pristine Rh(111), surface Rh atom (bonded to 9 Rh, and to I of the adsorbate; 0.1 Å above the adsorbate-free surface's top heavy atom; one of 3 alike) beside reacted HI (split into I (on Rh) and H (on Rh)), surface concentration Γ = 1.01 nm⁻² by PBEsol ΔSCF on r²SCAN+rVV10 geometries (remark: its lab check passed, but had no case like this; other products may be lower) → Rh 3d5/2 BE (vs. EF, one-point calibration to experiment) 306.87 eV, Rh 3d5/2 relative binding energy (substrate line set to zero) -0.34 eV